At the PW91 level, ZrO2 (space group P42/nmc) shows a mean electron mass of 0.77 electron masses.
According to PBEsol, Al1 Ga2 N3 (space group P3m1, #156) has a mean electron mass of 0.22 electron masses.
At the AM05 level, LiYPCl (space group R3m) (+2.25% biaxial strain in the (0001) plane) shows a mean electron mass of 0.84 electron masses.
At the rev-vdW-DF2 level, B1 In1 N2 (space group P3m1, #156) shows a mean electron mass of 0.16 electron masses.
At the SCAN level, N3 Sc2 Y1 (space group P-3m1, #164) shows a mean electron mass of 0.23 electron masses.
At the PBEsol level, alpha-cristobalite-like CO2 (-1.2% isotropic strain within the (001) plane) shows a mean electron mass of 0.88 electron masses.
According to PBEsol, delafossite CuInO2 (space group R-3m) (-0.5% biaxial strain in the (10-10) plane) has a mean electron mass of 0.50 electron masses.
According to PBE+D3(BJ), Cl8 Sb1 Ta1 (space group Cmmm, #65) has a mean electron mass of 0.56 electron masses.
At the revTPSS level, O7 Sc3 Ta1 (space group C2221, #20) (-2% isotropic strain within the (001) plane) shows a mean electron mass of 1.34 electron masses.
According to PBE, GeHf2O6 (space group C2) (+2.4% biaxial strain in the (100) plane) has a mean electron mass of 0.65 electron masses.
According to LDA, Mg2PCl (space group P-6m2) has a mean electron mass of 0.26 electron masses.
At the mBJ level, scheelite-type AgTcO4 (space group I41/a) (at 3 GPa) shows a mean electron mass of 2.05 electron masses.